| Compound | Space group | System | Method | Remark | Result |
|---|---|---|---|---|---|
| tetragonal ordered Sr₀.₇₅Ca₀.₂₅S (110) | P4/mmm, no. 123 | 8.8 Å thick layer | HISS | - | CBM depth below vacuum 1.48 eV |
| cubic BaGe₁₂Pt₄ | Im3̄, no. 204 | aluminum at the germanium position, 4.17% Al doping | r2SCAN | - | length of lattice vector a 8.735 angstrom; mean dopant–neighbour distance over the 4 closest atoms 2.582 angstrom; change in average atomic volume 0.589 % |
| orthorhombic InPd₂SbTi₂ | Fdd2, no. 43 | neutral interstitial titanium, 24-site supercell, all Δμ = 0 relative to the elemental phases | r²SCAN+D3(BJ)-ATM | doubtful: it includes the strain energy of another functional's geometry | formation energy 0.22 eV |
| rhombohedral AlNV₂ | R3̄m, no. 166 | - | PET-OMat-S (machine-learned potential) | - | bulk modulus 154 GPa |
| orthorhombic AlGaIn₄Sb₆ | Pmm2, no. 25 | magnesium at the indium position (site 2 of 4), 1 out of 8 | r²SCAN+rVV10 | doubtful | ΔE_sub -0.53 eV |
| trigonal C₂SiV | P3m1, no. 156 | phosphorus at the silicon position (site 2 of 3), 1 out of 12 | MACE-MPA-0 (machine-learned potential) | - | ΔE_sub 0.48 eV |
| monoclinic Au₄CuPd₃ | C2/m, no. 12 | neutral vacant copper site, 32-atom supercell | r2SCAN | - | avg. 1NN radial relaxation around the defect (+ outward, − inward) -0.010 angstrom; maximum displacement of a host atom from its unrelaxed position 0.023 angstrom |
| Sc2CrH6 | Fm-3m | (111) surface, 11.2 Å film | r2SCAN | - | ionisation energy 3.07 eV |